Calculated properties

According to CCSD(T)//ωB97X-D3(BJ), the gas-phase dissociative ionization e⁻ + PH2(SMe) → PH(SMe) + H⁺ + 2 e⁻ (remark: not checked against measurements) has a thermochemical threshold energy at 0 K of 16.73 eV.
According to CCSD(T)//ωB97X-D3(BJ), the gas-phase ion-pair formation e⁻ + iPrCp → C8H10⁺ (SMILES CC(C)C1=CC=C[C]1) (rearranged) + H⁻ + e⁻ (parent molecule: isopropylcyclopentadienyl radical) (remark: not checked against measurements) has a thermochemical threshold energy at 0 K of 11.38 eV.